DFT results

Ta substituting for Al at the Σ5 (310)[001] symmetric tilt grain boundary in CsCl-type RuAl, substituting for Al 3.2 Å from the boundary plane, one solute atom per 0.84 nm²; r²SCAN (remark: not checked against measurements); segregation energy from a substitutional site in bulk RuAl (negative if bound): 0.32 eV